Calculated properties

Q: What does DFT-r2SCAN give for W at an interstitial site in cubic aluminum phosphide?
A: The distance between W and its nearest neighbor Al in the +3 charge state is 2.60 Å, the distance between W and its nearest neighbor Al in the +2 charge state is 2.52 Å, the distance between W and its nearest neighbor Al in the +1 charge state is 2.51 Å and the distance between W and its nearest neighbor Al in the 0 charge state is 2.48 Å.